Computed values

PBEsol on HSE06 geometries run on wurtzite GaN (P63mc), Pt on Ga's site, charge +2, spin 1/2, about Cs symmetry finished: combined contribution of all gallium atoms to the net spin magnetisation = 0.06 electrons, combined contribution of all nitrogen atoms to the net spin magnetisation = 0.57 electrons, combined contribution of all platinum atoms to the net spin magnetisation = 0.38 electrons
DD-PBE0 on HSE06 geometries run on m-ZrO2, Ga_Zr center, q = +1, S = 1, approximate C1 symmetry (remark: a lower, rearranged state exists) finished: combined contribution of all gallium atoms to the net spin magnetisation = -0.01 electrons, combined contribution of all oxygen atoms to the net spin magnetisation = 2.07 electrons, combined contribution of all zirconium atoms to the net spin magnetisation = -0.06 electrons
DD-PBE0 on HSE06 geometries run on 3C-GaP, v_P–Mg_Ga complex, q = -1, S = 1/2, approximate Cs symmetry finished: combined contribution of all gallium atoms to the net spin magnetisation = 0.61 electrons, combined contribution of all magnesium atoms to the net spin magnetisation = 0.05 electrons, combined contribution of all phosphorus atoms to the net spin magnetisation = 0.35 electrons
PBEsol on HSE06 geometries run on alpha-quartz SiO2 (P3221, No. 154), Sn_Si–Ga_Si complex, defect charge 0, electron spin 1/2, point symmetry ~C1 finished: combined contribution of all gallium atoms to the net spin magnetisation = -0.01 electrons, combined contribution of all oxygen atoms to the net spin magnetisation = 1.02 electrons, combined contribution of all silicon atoms to the net spin magnetisation = 0.00 electrons, combined contribution of all tin atoms to the net spin magnetisation = -0.01 electrons